RuLaGe<sub>2</sub> in R-3m, No. 166, same cell size and shape as LaNiGe<sub>2</sub> by PBEsol (remark: without LO-TO splitting) => highest zone-center phonon frequency 267 cm⁻¹
Si<sub>2</sub>CN<sub>4</sub> in Aea2, No. 41, +1% (001) biaxial strain by SCAN0 => calculated band gap 6.87 eV
ZnCdTe<sub>2</sub> in Pmm2, No. 25 by PET-OMat-S (machine-learned potential) (remark: without LO-TO splitting) => highest zone-center phonon frequency 180 cm⁻¹
GaAu<sub>2</sub>Zr<sub>3</sub> in P4/mmm, No. 123 by PBEsol => elastic constant C33 212.7 GPa, elastic constant C44 87.42 GPa, Drude plasma energy (mean over directions) 5.385 eV, Drude plasma energy (in the basal plane) 6.186 eV, Drude plasma energy (along c) 3.234 eV, resistivity times mean free path, ρλ (mean over directions) 9.819 10⁻¹⁶ Ω m²
Ag<sub>4</sub>CuRh in Pmmm, No. 47 by PBEsol+SOC => net magnetic moment 0.07 μB per atom
ZnAg<sub>2</sub>Sc<sub>3</sub> in P4/mmm, No. 123, same cell size and shape as Sc<sub>3</sub>Ni<sub>2</sub>Zn by MACE-MPA-0 (machine-learned potential) (remark: without LO-TO splitting) => highest zone-center phonon frequency 242 cm⁻¹
CaSrS<sub>2</sub> in R-3m, No. 166 by LDA (VWN) => hole mass (harmonic mean over directions) 0.487 m_e
InRbS<sub>2</sub> in I-4m2, No. 119 by PET-OMAD-S (machine-learned potential) => shear modulus (Hill average) 16.96 GPa, Young's modulus (Hill average) 43.55 GPa, elastic constant C11 76.91 GPa, elastic constant C12 7.49 GPa, elastic constant C13 19.11 GPa, elastic constant C33 57.33 GPa
Mg<sub>2</sub>NaRbP<sub>2</sub> in P4mm, No. 99 by PET-MAD-S 1.6+D3(BJ) (machine-learned potential) => bulk modulus 27 GPa
Al<sub>3</sub>La<sub>2</sub>Si in Pmm2, No. 25 by r²SCAN => volume 24.4 Å³ per atom
In3Al2PSb4 in R3m, +3% biaxial strain in the (0001) plane by r²SCAN+SOC => calculated band gap 0.00 eV
MgGe<sub>3</sub>S<sub>2</sub>Se<sub>2</sub> in R-3m, No. 166 by r²SCAN (remark: doubtful) => mean electron effective mass 0.29 electron masses
Ga<sub>2</sub>ZnTe<sub>4</sub> in R-3m, No. 166 by r²SCAN+D3(BJ) (remark: without LO-TO splitting) => highest zone-center phonon frequency 261 cm⁻¹
Mg2V2IBr7 in Cm by PBEsol+DMFT (remark: not the ground state) => largest lasting moment of a d shell in the paramagnet 2.993 μB, largest instantaneous moment of a d shell 3.078 μB
CsSnF2Br in Cm by PBEsol => lattice constant a 7.022 Å, lattice constant b 7.132 Å, lattice constant c 6.022 Å, density 4.130 g/cm³, mean distance to the nearest neighbour 2.410 Å, β of the conventional cell 99.86 °
GaAu<sub>2</sub>BS<sub>4</sub> in I-4, No. 82 by r²SCAN => calculated smallest direct gap 1.057 eV
CaSnSeTe in Pmm2 by PBEsol on HSE06 bands + spin-orbit coupling => electron mobility at 300 K (mean over directions) 225.9 cm²/(V s), hole mobility at 300 K (mean over directions) 614.0 cm²/(V s)
ZrHfSe<sub>2</sub>Te<sub>2</sub> in P2/m, No. 10 by BEEF-vdW => lowest optical phonon at the zone centre (negative if imaginary) -80.81 cm⁻¹
SrSn2N2 in R-3m by PBEsol on HSE06 bands + spin-orbit coupling => electron mobility at 300 K (mean over directions) 121.4 cm²/(V s), electron mobility at 300 K (in the basal plane) 138.6 cm²/(V s), electron mobility at 300 K (along c) 86.98 cm²/(V s), hole mobility at 300 K (mean over directions) 51.49 cm²/(V s), hole mobility at 300 K (in the basal plane) 28.36 cm²/(V s), hole mobility at 300 K (along c) 97.76 cm²/(V s)
BaPtZn in P-6m2 by BLYP => density of states within about 0.2 eV of the Fermi level 0.363 states/eV per atom, mean Fermi velocity 5.740 10⁵ m/s, shear modulus (Hill average) 21.91 GPa, Young's modulus (Hill average) 57.81 GPa, elastic constant C11 89.70 GPa, elastic constant C12 50.45 GPa
Ti<sub>4</sub>Zr<sub>4</sub>SiGe<sub>3</sub> in I4mm, No. 107 by PBEsol => density of states within about 0.4 eV of the Fermi level 0.823 states/eV per atom
CaMg5P4 in P-3m1, +0.8% biaxial strain in the (0001) plane by HSE06 (remark: without LO-TO splitting) => highest zone-center phonon frequency 356 cm⁻¹
CoV in P2<sub>1</sub>/m, No. 11 by r²SCAN (remark: without LO-TO splitting) => highest zone-center phonon frequency 313 cm⁻¹
NbScSr<sub>2</sub>O<sub>6</sub> in C2/m, No. 12 by PBEsol => formation energy -3.22 eV per atom